Calculated properties

- tetragonal AgAu2Bi intermetallic (P4/mmm): DFT (r2SCAN) Bi 6p PDOS per atom integrated over occupied states 3.4, Bi 6p-band center vs. EF (occupied states) -3.87 eV
- orthorhombic cesium potassium cadmium chloride (CsKCd2Cl6) (Cmcm): r²SCAN+rVV10 Cs 5p PDOS per atom integrated over occupied states 6.0, centre of gravity of the occupied Cs 5p states with respect to the top of the valence band -5.89 eV, K 3p PDOS per atom integrated over occupied states 6.0, centre of gravity of the occupied K 3p states with respect to the top of the valence band -11.42 eV, Cd 4d PDOS per atom integrated over occupied states 10, centre of gravity of the occupied Cd 4d states with respect to the top of the valence band -6.72 eV
- triclinic Bi6CdO4(PO4)4 (P-1): DFT (r2SCAN) P 3p PDOS per atom integrated over occupied states 1.0, centre of gravity of the occupied P 3p states with respect to the top of the valence band -5.05 eV, O 2p PDOS per atom integrated over occupied states 5.0, centre of gravity of the occupied O 2p states with respect to the top of the valence band -2.76 eV
- tetragonal silver mercury indium fluoride (AgHgInF6) (P42nm): DFT (r2SCAN) In 5p PDOS per atom integrated over occupied states 0.5, centre of gravity of the occupied In 5p states with respect to the top of the valence band -4.91 eV, F 2p PDOS per atom integrated over occupied states 5.6, centre of gravity of the occupied F 2p states with respect to the top of the valence band -4.13 eV
- orthorhombic Hf3Zr4Ti intermetallic (Pmm2): DFT (r2SCAN) Hf 5d PDOS per atom integrated over occupied states 3.2, Hf 5d-band center vs. EF (occupied states) -1.53 eV, Zr 4d PDOS per atom integrated over occupied states 3.0, Zr 4d-band center vs. EF (occupied states) -1.52 eV, Ti 3d PDOS per atom integrated over occupied states 2.9, Ti 3d-band center vs. EF (occupied states) -1.18 eV
- Rb2ZnSnBr6 (R-3): r²SCAN+rVV10 Rb 4p PDOS per atom integrated over occupied states 6.0, centre of gravity of the occupied Rb 4p states with respect to the top of the valence band -10.42 eV, Zn 3d PDOS per atom integrated over occupied states 10, centre of gravity of the occupied Zn 3d states with respect to the top of the valence band -6.70 eV, Sn 5s PDOS per atom integrated over occupied states 1.9, centre of gravity of the occupied Sn 5s states with respect to the top of the valence band -5.20 eV
- monoclinic Pd3AgAu intermetallic (C2/m): DFT (r2SCAN) Pd 4d PDOS per atom integrated over occupied states 9.4, Pd 4d-band center vs. EF (occupied states) -2.09 eV, Ag 4d PDOS per atom integrated over occupied states 9.8, Ag 4d-band center vs. EF (occupied states) -4.20 eV, Au 5d PDOS per atom integrated over occupied states 9.7, Au 5d-band center vs. EF (occupied states) -3.94 eV
- monoclinic sodium niobium fluoride (Na3NbF8) (C2/c): DFT (r2SCAN) Nb 4d PDOS per atom integrated over occupied states 2.1, centre of gravity of the occupied Nb 4d states with respect to the top of the valence band -3.65 eV, F 2p PDOS per atom integrated over occupied states 5.6, centre of gravity of the occupied F 2p states with respect to the top of the valence band -1.74 eV
- rhombohedral strontium lead tin sulfide (Sr3Pb3SnS8) (R-3m): r²SCAN+rVV10 Pb 6s PDOS per atom integrated over occupied states 2.0, centre of gravity of the occupied Pb 6s states with respect to the top of the valence band -6.77 eV, Pb 6p PDOS per atom integrated over occupied states 1.5, Sn 5s PDOS per atom integrated over occupied states 1.2, centre of gravity of the occupied Sn 5s states with respect to the top of the valence band -7.88 eV, Sn 5p PDOS per atom integrated over occupied states 2.0
- hexagonal ZrPdCuAl intermetallic (P63mc): DFT (r2SCAN) Zr 4d PDOS per atom integrated over occupied states 3.0, Zr 4d-band center vs. EF (occupied states) -2.38 eV, Pd 4d PDOS per atom integrated over occupied states 9.2, Pd 4d-band center vs. EF (occupied states) -4.05 eV, Cu 3d PDOS per atom integrated over occupied states 9.7, Cu 3d-band center vs. EF (occupied states) -3.52 eV
- La3Rh4Al2 (C2/m): DFT (r2SCAN) La 5d PDOS per atom integrated over occupied states 2.1, La 5d-band center vs. EF (occupied states) -2.35 eV, La 4f PDOS per atom integrated over occupied states 0.2, La 4f-band center vs. EF (occupied states) -1.89 eV, Rh 4d PDOS per atom integrated over occupied states 8.4, Rh 4d-band center vs. EF (occupied states) -2.47 eV
- cubic TiCo4Al intermetallic (F-43m): DFT (r2SCAN) Ti 3d PDOS per atom integrated over occupied states 2.9, Ti 3d-band center vs. EF (occupied states) -2.40 eV, Co 3d PDOS per atom integrated over occupied states 7.8, Co 3d-band center vs. EF (occupied states) -2.85 eV, Al 3p PDOS per atom integrated over occupied states 2.7, Al 3p-band center vs. EF (occupied states) -3.95 eV
- triclinic magnesium titanium vanadium oxide (MgTi3V5O16) (P1): r²SCAN+U Ti 3d PDOS per atom integrated over occupied states 1.9, centre of gravity of the occupied Ti 3d states with respect to the top of the valence band -4.95 eV, V 3d PDOS per atom integrated over occupied states 3.0, centre of gravity of the occupied V 3d states with respect to the top of the valence band -3.26 eV, O 2p PDOS per atom integrated over occupied states 4.9, centre of gravity of the occupied O 2p states with respect to the top of the valence band -4.28 eV
- Y2Sc3Si4 (Pnma): DFT (r2SCAN) Y 4d PDOS per atom integrated over occupied states 2.2, Y 4d-band center vs. EF (occupied states) -2.31 eV, Sc 3d PDOS per atom integrated over occupied states 1.9, Sc 3d-band center vs. EF (occupied states) -1.85 eV, Si 3p PDOS per atom integrated over occupied states 3.2, Si 3p-band center vs. EF (occupied states) -2.61 eV
- triclinic C15H15NO4S (P-1): r²SCAN+rVV10 C 2p PDOS per atom integrated over occupied states 2.8, centre of gravity of the occupied C 2p states with respect to the top of the valence band -4.74 eV, H 1s PDOS per atom integrated over occupied states 0.7, centre of gravity of the occupied H 1s states with respect to the top of the valence band -5.52 eV, O 2p PDOS per atom integrated over occupied states 4.6, centre of gravity of the occupied O 2p states with respect to the top of the valence band -3.90 eV
- MgTiIn2 (P4/mmm): DFT (r2SCAN) Ti 3d PDOS per atom integrated over occupied states 2.9, Ti 3d-band center vs. EF (occupied states) -1.31 eV, In 5s PDOS per atom integrated over occupied states 1.2, In 5s-band center vs. EF (occupied states) -5.96 eV, In 5p PDOS per atom integrated over occupied states 2.7, In 5p-band center vs. EF (occupied states) -3.12 eV
- monoclinic Rb2K3TeO6 (C2/m): DFT (r2SCAN) Te 5p PDOS per atom integrated over occupied states 1.2, Te 5p-band center vs. EF (occupied states) -4.44 eV, O 2p PDOS per atom integrated over occupied states 5.1, O 2p-band center vs. EF (occupied states) -1.58 eV
- orthorhombic thallium mercury fluoride (Tl2HgF4) (Cmmm): DFT (r2SCAN) Tl 6s PDOS per atom integrated over occupied states 1.8, centre of gravity of the occupied Tl 6s states with respect to the top of the valence band -2.74 eV, Tl 6p PDOS per atom integrated over occupied states 0.5, centre of gravity of the occupied Tl 6p states with respect to the top of the valence band -3.27 eV, Hg 5d PDOS per atom integrated over occupied states 9.9, centre of gravity of the occupied Hg 5d states with respect to the top of the valence band -4.84 eV
- TlCeO(PO4) (C2/c): DFT (r2SCAN) Tl 6s PDOS per atom integrated over occupied states 1.9, centre of gravity of the occupied Tl 6s states with respect to the top of the valence band -2.40 eV, Tl 6p PDOS per atom integrated over occupied states 0.5, centre of gravity of the occupied Tl 6p states with respect to the top of the valence band -2.77 eV, Ce 5d PDOS per atom integrated over occupied states 1.4, centre of gravity of the occupied Ce 5d states with respect to the top of the valence band -3.51 eV
- monoclinic rubidium thorium oxide (Rb4ThO4) (C2/m): DFT (r2SCAN) O 2p PDOS per atom integrated over occupied states 5.1, centre of gravity of the occupied O 2p states with respect to the top of the valence band -1.08 eV
- tetragonal Zr2NiPdAg2In2 (P-4m2): DFT (r2SCAN) Zr 4d PDOS per atom integrated over occupied states 3.1, Zr 4d-band center vs. EF (occupied states) -2.25 eV, Ni 3d PDOS per atom integrated over occupied states 8.9, Ni 3d-band center vs. EF (occupied states) -1.63 eV, Pd 4d PDOS per atom integrated over occupied states 9.3, Pd 4d-band center vs. EF (occupied states) -3.29 eV
- monoclinic C4H7BF2N2O2 (P21/c): r²SCAN+rVV10 O 2p PDOS per atom integrated over occupied states 4.5, centre of gravity of the occupied O 2p states with respect to the top of the valence band -4.33 eV, N 2p PDOS per atom integrated over occupied states 3.0, centre of gravity of the occupied N 2p states with respect to the top of the valence band -4.13 eV, F 2p PDOS per atom integrated over occupied states 5.5, centre of gravity of the occupied F 2p states with respect to the top of the valence band -4.12 eV
- rhombohedral Ca4Ag3In intermetallic (R-3m): DFT (r2SCAN) Ag 4d PDOS per atom integrated over occupied states 9.9, Ag 4d-band center vs. EF (occupied states) -4.84 eV, In 5s PDOS per atom integrated over occupied states 1.6, In 5s-band center vs. EF (occupied states) -5.15 eV, In 5p PDOS per atom integrated over occupied states 3.6, In 5p-band center vs. EF (occupied states) -1.10 eV
- cubic Ta3Al2 intermetallic (P4132): DFT (r2SCAN) Ta 5d PDOS per atom integrated over occupied states 4.1, Ta 5d-band center vs. EF (occupied states) -1.99 eV, Al 3p PDOS per atom integrated over occupied states 2.4, Al 3p-band center vs. EF (occupied states) -3.46 eV